DFT results

r2SCAN+rVV10 run on tetragonal TlCdF2Br (space group P4mm, No. 99) finished: harmonic mean of the directional hole effective masses = 1.529 m₀
PBEsol run on orthorhombic B8P6SbAs (space group Amm2, No. 38) (remark: doubtful: it relaxed to a cell whose proportions differ from the given one's by over 8%) finished: harmonic mean of the directional hole effective masses = 0.277 m₀, mixing enthalpy with respect to I-42m B4P3As and I-42m B4P3Sb = 7.188 meV atom⁻¹
r2SCAN+D3(BJ) run on monoclinic NbTeI3 (space group P2/c, No. 13), 2D slab, 1L (remark: doubtful) finished: harmonic mean of the directional hole effective masses = 1.524 m₀
r2SCAN+D3(BJ) run on orthorhombic ScInSe3 (space group Cmc2_1, No. 36) finished: harmonic mean of the directional hole effective masses = 0.527 m₀
PBEsol run on monoclinic MgCd3Zn2Te2Se4 (space group Cm, No. 8) finished: harmonic mean of the directional hole effective masses = 0.248 m₀, mixing enthalpy with respect to Cm MgCd3Zn2Se6 and Cm MgCd3Zn2Te6 = 12.85 meV atom⁻¹
r²SCAN run on monoclinic Mn2Ti3O8 (space group C2/m, No. 12) (remark: not the ground state) finished: harmonic mean of the directional hole effective masses = 2.492 m₀, max. atomic spin moment ms = 4.504 μB
LDA run on MgSiPAs (space group Cc) finished: harmonic mean of the directional hole effective masses = 0.278 m₀
r2SCAN+rVV10 run on trigonal RbCoBiCl6 (space group P312, No. 149) (remark: doubtful) finished: harmonic mean of the directional hole effective masses = 3.794 m₀
r2SCAN+D3(BJ) run on monoclinic ZrPt2S2Se4 (space group Cm, No. 8), 2D slab, 1L finished: harmonic mean of the directional hole effective masses = 0.866 m₀
rVV10 run on monoclinic Hf2ZrS4Se2 (space group Cm, No. 8), 2D slab, 1L finished: harmonic mean of the directional hole effective masses = 0.227 m₀
SOGGA run on monoclinic CdN6 (space group C2, No. 5) (remark: doubtful) finished: harmonic mean of the directional hole effective masses = 2.477 m₀
LDA run on monoclinic ordered In0.625Ga0.375Te0.5Se0.5 (space group Cm, No. 8), 2D slab, 1L finished: harmonic mean of the directional hole effective masses = 0.798 m₀
r2SCAN+D3(BJ) run on rhombohedral Li4BaBi2 (space group R-3m, No. 166) finished: harmonic mean of the directional hole effective masses = 0.257 m₀
r2SCAN+D3(BJ) run on tetragonal Na2TlPO4 (space group I-42m, No. 121) (remark: doubtful) finished: harmonic mean of the directional hole effective masses = 0.864 m₀
r²SCAN run on monoclinic Pb4Cd3Te2SSe4 (space group Cm, No. 8) finished: harmonic mean of the directional hole effective masses = 0.438 m₀
rVV10 run on monoclinic ordered GeS0.25Se0.5Te0.25 (space group Pm, No. 6) finished: harmonic mean of the directional hole effective masses = 0.527 m₀, G_VRH = 13.78 GPa, modulus of elasticity (Hill average) = 35.45 GPa, Hill-averaged Poisson ratio = 0.286
AM05 run on cubic ordered K0.5Rb0.5CdF3 (space group Fm-3m, No. 225) (remark: doubtful) finished: harmonic mean of the directional hole effective masses = 0.953 m₀
GLLB-SC run on tetragonal Tl2TeCl4IBr (space group I4, No. 79) finished: harmonic mean of the directional hole effective masses = 1.581 m₀
AK13 run on triclinic AlGa4N3As2 (space group P1, No. 1) (remark: doubtful) finished: harmonic mean of the directional hole effective masses = 0.429 m₀
PBEsol run on hexagonal RbZnP (space group P6_3/mmc, No. 194) finished: harmonic mean of the directional hole effective masses = 0.179 m₀, G_VRH = 27.58 GPa, modulus of elasticity (Hill average) = 67.21 GPa, elastic tensor component C11 = 111.6 GPa, elastic tensor component C12 = 31.41 GPa
rVV10 run on monoclinic ordered GaTe0.5Se0.5 (space group C2/m, No. 12), 2D slab, number of layers: 3 finished: harmonic mean of the directional hole effective masses = 1.134 m₀
PBEsol run on orthorhombic LiInTe2 (space group Pnnm, No. 58) (remark: doubtful: the gap is so narrow that the bands may be inverted) finished: harmonic mean of the directional hole effective masses = 0.399 m₀
r2SCAN+rVV10 run on rhombohedral Sn2S3 (space group R-3, No. 148) finished: harmonic mean of the directional hole effective masses = 0.794 m₀
SG4 run on CaPb4Te2Se3 (space group Cm) (remark: doubtful) finished: harmonic mean of the directional hole effective masses = 0.245 m₀